Calculated properties

At the LAK level, Ag2 Al1 La3 [P-3m1] (remark: doubtful: it includes the strain energy of another functional's geometry) shows a formation energy of -0.28 eV/atom.

According to r²SCAN, F6 In2 Ti1 [C2/m] (under +1.5% shear between [001] and [010]) (remark: doubtful: it relaxed to a cell whose proportions differ from the given one's by over 8%; without LO-TO splitting) has a highest zone-center phonon of 595 cm-1.